Compound; Space group; Functional; Reuss bulk modulus at 300 K by PBEsol [GPa]
rhombohedral DyThN2; R-3m; PBEsol, Reuss's bound at 300 K; 172